Simulation summary

| crystal | case | functional | shortest nonbonded distance from F of the adsorbed species to Si of the substrate surface [Å] | largest adsorption-induced change in C-F bond length [Å] |
|---|---|---|---|---|
| octafluorocyclobutane adsorbed on α-cristobalite SiO2(101) with 4.9 F per nm² | coverage 0.61 per nm², intact | r²SCAN+rVV10 | 3.27 | 0.016 |